Task: estimate the PBE result for N substituting for O in stishovite (SiO2) (space group P42/mnm) (1 in 16).
Answer: total spin magnetic moment of the cell 1 μ_B and largest local magnetic moment (spin contribution) 0.881 μ_B

Q: What does PBE give for a neutral Cd vacancy (V_{Cd}) in fluorite cadmium difluoride (space group Fm-3m) (24-atom cell)?
A: The total spin magnetic moment of the cell is 2 μ_B and the largest local magnetic moment (spin contribution) is 0.139 μ_B.

Task: estimate the PBEsol result for a Bi-for-Ge substitution (Bi_{Ge}) in cubic trigermanium tetranitride (space group I-43d) (1 in 12) (remark: doubtful: the moment doesn't fit the electron count, so bands are partly filled on this k-mesh).
Answer: total spin magnetic moment of the cell 0.778 μ_B and largest local magnetic moment (spin contribution) 0.101 μ_B

Q: What does vdW-DF-C09 give for a vanadium-for-W substitution in 2H-tungsten(IV) selenide (space group P63/mmc) (under -0.5% of biaxial strain in the (0001) plane, 25% V) (remark: doubtful: the moment doesn't fit the electron count, so bands are partly filled on this k-mesh)?
A: The total spin magnetic moment of the cell is 0.767 μ_B and the largest local magnetic moment (spin contribution) is 0.838 μ_B.